Calculated properties

With PBEsol, we obtain for the (10-10) facet of tungsten phosphide WP (P63mc) (film 10.4 angstroms in thickness) a density of states N(E) averaged over approximately EF ± 0.4 eV of 0.522 states/eV per atom.

With PBEsol, we obtain for a neutral vacant antimony site (site 7 of 7) in Zr4GeSb7 (Pm) (24-atom supercell) a density of states N(E) averaged over approximately EF ± 0.4 eV of 0.391 states/eV per atom.

Calculations on neutral lithium at an interstitial site in bismuth ruthenium iron oxide Bi2RuFeO6 (R3) (30-atom supercell) with r2SCAN (remark: not the ground state) yield a density of states N(E) averaged over approximately EF ± 0.4 eV of 0.308 states/eV per atom, a degree of spin polarisation around EF of -44.10 %, a total magnetic moment per cell of 14.78 μB and a largest local spin magnetic moment μ_spin of 3.654 μB.

Calculations on a neutral Al vacancy (site 4 of 4) in In2Al4N5P (P3m1) (36-atom cell) with LDA yield a density of states N(E) averaged over approximately EF ± 0.4 eV of 0.066 states/eV per atom.

With PBEsol, we obtain for zinc at the copper position in intermetallic TiCuAl3 (P3m1) (substitution level 1/6) a density of states N(E) averaged over approximately EF ± 0.4 eV of 0.561 states/eV per atom.

Calculations on pyrite-type PtSb2 (Pa-3) with r2SCAN yield a density of states N(E) averaged over approximately EF ± 0.4 eV of 0.154 states/eV per atom.

With optB88-vdW, we obtain for S substituting for Se (site 1 of 3) in PdTeSe (P3m1) (1 in 12) a density of states N(E) averaged over approximately EF ± 0.4 eV of 0.474 states/eV per atom.

With PBEsol, we obtain for phosphorus at the tellurium position in ThGeTe (I4/mmm) (substitution level 1/10) a density of states N(E) averaged over approximately EF ± 0.4 eV of 0.291 states/eV per atom.